r2SCAN+rVV10 with HSE06 band edges predicts that the GaO2H(100)/YPtSb(100) heterojunction has a VBM of GaO2H relative to YPtSb of -4.87 eV and a CBM of GaO2H relative to YPtSb of 0.01 eV.